DFT results

formula, symmetry, experiment, functional, result
La2RhPt4Si3, "Ibam, No. 72", -, r2SCAN, density 11.21 g/cm³; energy above competing phases 13 meV/atom; cohesive energy 6.17 eV/atom; states at Fermi level 0.49 per eV per atom
HBO2, "Pna2_1, No. 33", "HBO2 (cubic, P-43n): density 2.487 g/cm³ (single crystal)", r2SCAN, density 2.70 g/cm³; cohesive energy 5.45 eV/atom
Sm2Mo2O7 pyrochlore, -, -, r2SCAN, density 7.13 g/cm³; energy above competing phases 36 meV/atom; states at Fermi level 0.22 per eV per atom
Cs2LiVO4, "Cmc2_1, No. 36", -, r2SCAN, density 4.26 g/cm³; energy above competing phases -28 meV/atom; cohesive energy 4.82 eV/atom
La3Al, "Pm-3n, No. 223", "La3Al (hexagonal, P63/mmc): density 5.971 g/cm³ (X-ray density)", r2SCAN, density 5.67 g/cm³; cohesive energy 3.98 eV/atom; states at Fermi level 0.983 per eV per atom
rock-salt SrN, -, -, r2SCAN, density 4.40 g/cm³; energy above competing phases 444 meV/atom; cohesive energy 3.53 eV/atom; states at Fermi level 1.22 per eV per atom
Ni2SbTe2, P63/mmc, -, r2SCAN, density 7.55 g/cm³; energy above competing phases -36 meV/atom; cohesive energy 3.55 eV/atom; states at Fermi level 0.44 per eV per atom
Pd2TiIn, Fm-3m, -, PBE, density 9.27 g/cm³; cohesive energy 4.32 eV/atom; states at Fermi level 0.92 per eV per atom